First-principles data

formula; space group; method; result
Mg2(SeO3)F2; Pnma; HSE; calculated bandgap 6.81 eV
monoclinic Tl₂PuGeTe₄; P2/m, #10; r2SCAN+rVV10; ΔE_f -0.56 eV atom⁻¹